LaYCuPO$_{2}$ [P6$_{3}$mc] by r2SCAN → formation energy -2.57 eV per atom